BHI2* on Cu(111) | rev-vdW-DF2 (remark: some starts fell apart, so it may be short-lived) | d_min(I–Cu), adsorbate I to surface Cu: 2.80 Å | r(I–B) within the adsorbate: 2.12 Å | r(B–H) within the adsorbate: 1.19 Å